DFT results

rVV10 predicts that a substitutional arsenic impurity at the selenium site (site 4 of 7) in trigonal Mo3VSe7Te (space group P3m1, No. 156) (1 out of 21) has a density of states within about 0.4 eV of the Fermi level of 0.272 states/eV per atom, a spin polarisation near the Fermi level of 9.81 %, a net spin moment of the cell of 2.575 μB and a largest spin moment on one atom of 0.869 μB.
r2SCAN predicts that Nb2CN (space group P-6m2) has a density of states within about 0.4 eV of the Fermi level of 0.380 states/eV per atom.
r2SCAN+rVV10 gives hexagonal ordered Ta0.5Nb0.5Co2 (space group P-6m2, No. 187) a density of states within about 0.4 eV of the Fermi level of 1.196 states/eV per atom, a spin polarisation near the Fermi level of -15.69 % and a largest spin moment on one atom of 1.733 μB.
r2SCAN gives a neutral Zn interstitial in LaAg4Zn8 (space group C2/m) (26-atom cell) a density of states within about 0.4 eV of the Fermi level of 0.346 states/eV per atom.
r2SCAN gives monoclinic ordered ZrTe1.25S0.75 (space group Cm, No. 8) a density of states within about 0.4 eV of the Fermi level of 0.199 states/eV per atom.
r2SCAN predicts that a neutral Co-on-Fe antisite in FeCoHfSi2 (space group I-4m2) (25-atom cell) has a density of states within about 0.4 eV of the Fermi level of 0.442 states/eV per atom.
rMS-RPBEl gives neutral magnesium on the lanthanum site (site 5 of 5) in tetragonal Mg-La-Bi compound MgLa14Bi (space group P4/mmm, No. 123) (32 atoms/cell) (remark: doubtful: the cells may differ in a second way, such as a distortion that only some of them made, so their differences needn't come from the stated change) a density of states within about 0.4 eV of the Fermi level of 1.339 states/eV per atom.
HSE06 gives a neutral Si vacancy in CaPt3Si (space group I4mm) (25-atom cell) a density of states within about 0.4 eV of the Fermi level of 0.239 states/eV per atom.
WC gives B substituting for C (site 2 of 2) in Si7C (space group Cm) (1 in 4) a density of states within about 0.4 eV of the Fermi level of 0.105 states/eV per atom.
optPBE-vdW gives neutral tungsten on the titanium site in orthorhombic Ti2WMoS8 (titanium tungsten molybdenum sulfide) (space group Imm2, No. 44) (24 atoms/cell) (remark: doubtful: the average over energy may be far from the value at the Fermi level itself, and can even change the other way) a density of states within about 0.4 eV of the Fermi level of 0.334 states/eV per atom.
vdW-DF-cx gives a substitutional lanthanum impurity at the yttrium site (3-fold site) in tetragonal Y5Ir2Sb (yttrium iridium antimonide) (space group I4/mcm, No. 140) (dopant: La, 5%) a density of states within about 0.4 eV of the Fermi level of 0.877 states/eV per atom.
HSE06 predicts that triclinic La26As13Te11Br2 (space group P1, No. 1) (long dopant–dopant distance) has a density of states within about 0.4 eV of the Fermi level of 0.439 states/eV per atom.